| Formula | Symmetry | Theory | Electrons per atom (filled shells, Sn 5p) | Band centre from the valence band top (filled shells, Sn 5p) [eV] | Electrons per atom (filled shells, C 2p) | Band centre from the valence band top (filled shells, C 2p) [eV] | Electrons per atom (filled shells, I 5p) | Band centre from the valence band top (filled shells, I 5p) [eV] |
|---|---|---|---|---|---|---|---|---|
| CH3NH3SnI3 | Pm | r²SCAN+rVV10 | 1.5 | -3.97 | 3.1 | -7.30 | 5.4 | -2.95 |